## (11-20)-oriented HgZn2S2Se surface (R3m, No. 160), 7.9 Å thick film
MACE-MPA-0 (machine-learned potential) results
specific surface energy: 0.15 J/m2

## (001)-oriented PdCuSn surface (I4/mmm, No. 139), 20.3 Å thick film
HSEsol results
remark: doubtful: it includes the strain energy of another functional's geometry
specific surface energy: 0.95 J/m2

## Cu2HgSiSSe3 (Cm), (010) surface, 12.0 Å film
PBEsol results
specific surface energy: 0.48 J/m2

## (010)-oriented BaMo2F8 surface (Immm, No. 71), 12.5 Å thick film
PBEsol results
remark: not the ground state
specific surface energy: 0.07 J/m2